* interstitial O near the interface of SiO2 on Si(110), 1.7 Å into the Si from interface 1, bonded to 2 Si at charge 0, bonded to 2 Si at charge -2: HSE06 (remark: one site in one model; shallow levels aren't counted; the defect moves or rebonds away from this site) most stable charge state over the full Si bandgap 0.00 e